## sodium tellurate (C2/c, monoclinic)
DFT (PBE) results
net magnetic moment μ: 0.00 Bohr magnetons per atom

## magnesium beryllium chloride (MgBe2Cl6) (P-4n2, tetragonal)
DFT (PBE) results
net magnetic moment μ: 0.00 Bohr magnetons per atom

## intermetallic LiSc2Ga3 (P6_3/mmc, hexagonal)
r2SCAN meta-GGA results
net magnetic moment μ: 0.03 Bohr magnetons per atom

## zirconium aluminum silicide (Zr2AlSi2) (P4/mbm, tetragonal)
r2SCAN meta-GGA results
net magnetic moment μ: 0.00 Bohr magnetons per atom

## titanium iridium boride (Ti2Ir6B) (Fm-3m, cubic)
r2SCAN meta-GGA results
net magnetic moment μ: 0.00 Bohr magnetons per atom

## Li6LaGe2 (P-3m1)
r2SCAN+rVV10 results
remark: the magnetic order is undecided
net magnetic moment μ: 0.05 Bohr magnetons per atom

## PdOsCl7 (P42/mmc)
r2SCAN meta-GGA results
net magnetic moment μ: 0.00 Bohr magnetons per atom

## intermetallic PrAg4Zn (F-43m, cubic)
r2SCAN meta-GGA results
remark: 4f moments left out
net magnetic moment μ: 0.00 Bohr magnetons per atom

## In2Te2Se (Imm2, orthorhombic)
r2SCAN+rVV10 results
net magnetic moment μ: 0.00 Bohr magnetons per atom

## TlOBr (Pmmn, orthorhombic)
r2SCAN+rVV10 results
net magnetic moment μ: 0.00 Bohr magnetons per atom

## cesium rubidium protactinium selenide (CsRbPa2Se6) (P4/mmm, tetragonal)
r2SCAN meta-GGA results
net magnetic moment μ: 0.00 Bohr magnetons per atom

## indium gallium sulfide (InGaS3) (Cmc2_1, orthorhombic)
r2SCAN+rVV10 results
net magnetic moment μ: 0.00 Bohr magnetons per atom

## L12 Mn3Pt (Pm-3m)
DFT (PBE) results
net magnetic moment μ: 0.36 Bohr magnetons per atom

## Mn2Li2OSe2 (I4/mmm, tetragonal)
r2SCAN+rVV10 results
net magnetic moment μ: 0.00 Bohr magnetons per atom

## barium magnesium phosphide (Ba2MgP2) (Cmc2_1, orthorhombic)
LAK results
net magnetic moment μ: 0.00 Bohr magnetons per atom

## K3ON3 (Cmmm, orthorhombic)
r2SCANh results
net magnetic moment μ: 0.00 Bohr magnetons per atom

## Co4ZnSiO8 (Imm2, orthorhombic)
r2SCAN+U results
net magnetic moment μ: 0.00 Bohr magnetons per atom

## intermetallic LiNiPd2 (P2/m, monoclinic)
r2SCAN meta-GGA results
net magnetic moment μ: 0.00 Bohr magnetons per atom

## terbium monotelluride (Fm-3m, cubic)
DFT (PBE) results
remark: 4f moments left out
net magnetic moment μ: 0.00 Bohr magnetons per atom

## Co6Mn6BP5 (P2_1/m, monoclinic)
r2SCAN meta-GGA results
net magnetic moment μ: 1.14 Bohr magnetons per atom

## manganese oxide (Mn5O8) (R-3m, rhombohedral)
r2SCAN meta-GGA results
net magnetic moment μ: 0.08 Bohr magnetons per atom

## LuMg3 (P63/mmc)
r2SCAN meta-GGA results
net magnetic moment μ: 0.00 Bohr magnetons per atom

## BC4N (P3m1, trigonal)
HSE06 hybrid DFT results
net magnetic moment μ: 0.00 Bohr magnetons per atom

## intermetallic YScNiAl2 (C2/m, monoclinic)
r2SCAN meta-GGA results
net magnetic moment μ: 0.00 Bohr magnetons per atom